DFT results

Crystal  System  Method  Remark  Solute binding energy at the most stable site relative to a substitutional site in bulk TiSi2, negative if bound [eV]
B substituting for Si at the (101) twin boundary in C54 TiSi2  one solute atom per 0.80 nm², with a the shortest axis and c the longest  RPBE  not checked against measurements  -0.67